1. Rb2CuNiO4 (Fdd2): r2SCAN+U first-neighbor distance r(Ni–O) 1.78 angstrom, first-neighbor distance r(Cu–O) 1.81 angstrom, first-neighbor distance r(Rb–O) 2.67 angstrom
2. Rb3PaF8 (I4/mmm): r²SCAN first-neighbor distance r(Pa–F) 2.22 angstrom, first-neighbor distance r(Rb–F) 2.83 angstrom